First-principles data

formula	space group	case	method	result
rhombohedral KScTe2	#166	-	DD-r2SCANH with spin-orbit coupling	calculated energy gap 1.59 eV
perovskite-type RbTaO3	-	-	DFT-r2SCAN	optical dielectric constant 5.16; frequency of the lowest Γ-point optical mode -141 cm⁻¹; maximum phonon frequency ω_max at Γ (with NAC) 728 cm⁻¹
tetragonal SrNi2B2N	#139	-	DFT-r2SCAN	volume per atom 11.2 Å3/atom
orthorhombic BaSc2Te4	#62	-	r2SCAN+rVV10, with polar phonons by Feynman's polaron	large-polaron mass m_pol (electrons) 0.614 m0; m_pol* (large hole polaron) 0.529 m0
tetragonal RbAgTe	#109	-	r2SCAN+rVV10	highest hole effective mass in any crystal direction 1.79 m0; splitting between the top two valence bands at the VBM 0.61 eV; minimum energy separation to the next conduction band for states near the CBM 1.89 eV; minimum energy spacing between the highest and second-highest valence bands near the band edge 0.46 eV
Pb2MgO5	Cmcm	-	a calculation of effective masses (r2SCAN on HSE06's structure, without spin-orbit coupling)	effective hole mass mh* along the direction of smallest mass 0.72 m0; highest hole effective mass in any crystal direction 10.28 m0; splitting between the top two valence bands at the VBM 0.13 eV; minimum energy separation to the next conduction band for states near the CBM 1.91 eV; minimum energy spacing between the highest and second-highest valence bands near the band edge 0.03 eV; larger of the average electron and hole effective masses in r2SCAN 1.48 m0
rhombohedral Pb3ZrO6	#146	-	DFT-r2SCAN	calculated energy gap 2.25 eV
orthorhombic AgAcO3	#62	temperature: 300	Boltzmann equation in PET-MAD, on a structure that the potential relaxed and DFT didn't	mean phonon thermal conductivity κph at room temperature from the Peierls-Boltzmann equation with a learned interatomic potential 5.65 W/(m·K); largest principal value of the lattice thermal conductivity tensor at room temperature (machine learning interatomic potential, phonon BTE) 8.44 W/(m·K); lowest directional lattice thermal conductivity at room temperature from the Boltzmann transport equation with a machine-learning interatomic potential 3.95 W/(m·K); ratio of largest to smallest principal lattice thermal conductivity at room temperature from the phonon Boltzmann equation with a machine-learnt potential 2.14; isotopically pure mean κL at room temperature (MLIP, BTE) 5.66 W/(m·K); mode-averaged relative phonon linewidth ⟨Γ/ω⟩ (MLFF + BTE, 300 K) 1.8 %